Simulation summary

With r2SCAN+U, we obtain for silver nickelate (AgNiO2) in P21/c, No. 14 a density of 7.20 g cm⁻³, a formation energy with respect to competing phases of -28 meV per atom and a density of states at the Fermi energy of 0.23 per eV per atom.
Calculations on Sc2Ru in I4/mmm, No. 139 with DFT (PBE) yield a density of 5.29 g cm⁻³, a formation energy with respect to competing phases of -43 meV per atom, an E_coh of 5.47 eV atom⁻¹ and a density of states at the Fermi energy of 0.22 per eV per atom.
Calculations on niobium oxide triiodide (NbOI3) in C2, No. 5 with r2SCAN+D4 yield a density of 5.04 g cm⁻³ and a formation energy with respect to competing phases of -2 meV per atom.
With DFT (r2SCAN), we obtain for Cu2ScAlS4 in I-4, No. 82 a density of 3.47 g cm⁻³, a formation energy with respect to competing phases of 81 meV per atom and an E_coh of 4.55 eV atom⁻¹.
With DFT (r2SCAN), we obtain for Ca9Ag5Si4 in P4/mmm, No. 123 a density of 3.28 g cm⁻³, an E_coh of 3.18 eV atom⁻¹ and a density of states at the Fermi energy of 0.636 per eV per atom.
Calculations on BaCrS2 in P4/nmm with DFT (r2SCAN) yield a density of 4.32 g cm⁻³, a formation energy with respect to competing phases of 13 meV per atom, an E_coh of 4.52 eV atom⁻¹ and a density of states at the Fermi energy of 0.09 per eV per atom.
With DFT (PBEsol), we obtain for LuPaPt2 in Amm2, No. 38 a density of 15.82 g cm⁻³ and a density of states at the Fermi energy of 0.79 per eV per atom.
With DFT (r2SCAN), we obtain for KAg2SiTe4 in I-42m a density of 5.24 g cm⁻³, a formation energy with respect to competing phases of 24 meV per atom, an E_coh of 2.89 eV atom⁻¹ and a density of states at the Fermi energy of 0.45 per eV per atom.